DFT results

Q: What does optB88-vdW//r2SCAN+rVV10 give for the reaction [C2F3O2]* + HfCl4 → Cl* + [C2F3O2]HfCl3 at a full inhibitor layer of CF3COOH (bound by CF3COOH + NH2* → C2O2F3* + NH3; 3.4 per nm²) on amorphous Si3N4 surface with 4.3 NH2 nm⁻² and 4.3 NH nm⁻² (1.16 nm² supercell) (remark: not checked against measurements; its edge-sharing tetrahedra may be unusually reactive; one patch of a glass that a learned potential made; the slab has a lower form)?
A: The transition-state energy relative to the separated reactants is 0.87 eV, the activation energy from the adsorbed state is 1.88 eV, the adsorbed-product state energy with respect to the isolated reactants is -0.14 eV and the overall reaction energy, separated reactants to separated products is 0.45 eV.

Q: What does r2SCAN+rVV10 give for the reaction O-H* + Ru(tmm)(CO)3 → O-Ru(CO)3(tmm·H)* (Ru(tmm)(CO)3 = tricarbonyl(trimethylenemethane)ruthenium) at a full inhibitor layer of methanesulfonic acid (bound by MeSO3H + OH* → CH3SO3* + H2O; 0.7 per nm²) on SiOCH model surface of methylated a-SiO2 (2.8 Si-CH3/nm², 1.4 OH/nm²) (1.45 nm² supercell) (remark: not checked against measurements; one patch of a glass that a learned potential made; the slab may have a lower form)?
A: The transition-state energy relative to the separated reactants is 1.97 eV, the activation energy from the adsorbed state is 2.45 eV, the change in transition-state energy due to the inhibitor (inhibited − uninhibited, most favorable site on each) is 1.52 eV and the adsorbed-product state energy with respect to the isolated reactants is 0.94 eV.

Q: What does r2SCAN+rVV10 give for the reaction Ru(C6H6)(chd) → C12H13Ru* + H* (by C-H scission; Ru(C6H6)(chd) = (benzene)(1,3-cyclohexadiene)ruthenium) at a full inhibitor layer of butanethiol (bound by BuSH → C4H9S* + ½ H2; 5.7 per nm²) on bare ruthenium(0001) (1.57 nm² supercell) (remark: not checked against measurements; a surface atom is drawn up, over an unknown barrier; from a constrained structure, not a true saddle)?
A: The transition-state energy relative to the separated reactants is 6.87 eV, the activation energy from the adsorbed state is 7.43 eV and the change in transition-state energy due to the inhibitor (inhibited − uninhibited, most favorable site on each) is 9.99 eV.

Q: What does optB88-vdW//r2SCAN+rVV10 give for the reaction Hf(OtBu)4 → C16H35HfO4* + H* (by C-H scission; Hf(OtBu)4 = tetrakis(tert-butoxo)hafnium) at a full inhibitor layer of acetylacetone (enol) (bound by Hacac → C5H7O2* + ½ H2; 2.7 per nm²), less one molecule per cell, on bare tungsten(110) (1.48 nm² supercell) (remark: not checked against measurements)?
A: The transition-state energy relative to the separated reactants is -0.54 eV, the change in transition-state energy due to the inhibitor (inhibited − uninhibited, most favorable site on each) is 1.81 eV and the adsorbed-product state energy with respect to the isolated reactants is -1.31 eV.

Q: What does HSE06-D3(BJ)//r2SCAN+rVV10 give for the reaction Mo(cht)(CO)3 → Mo(cht)(CO)2* + CO (Mo(cht)(CO)3 = tricarbonyl(cycloheptatriene)molybdenum) at a full inhibitor layer of aniline (bound by aniline + OH* → C6H6N* + H2O; 4.5 per nm²) on a-Al2O3 (7.2 OH/nm²) (1.11 nm² supercell) (remark: not checked against measurements; a structure isn't fully relaxed; from a constrained structure, not a true saddle; one patch of a glass that a learned potential made; other bonds change too; the slab has a lower form)?
A: The transition-state energy relative to the separated reactants is 7.90 eV, the activation energy from the adsorbed state is 8.53 eV and the change in transition-state energy due to the inhibitor (inhibited − uninhibited, most favorable site on each) is 7.63 eV.